Computed values

[r²SCAN] Pd5Cu4Au4 (I4/m), 197Au Mössbauer spectrum: gold quadrupole splitting Δ = 0.63 mm/s, Au-site Vzz = 5.67 ×10²¹ V/m², gold electric field gradient (EFG) asymmetry parameter = 0.55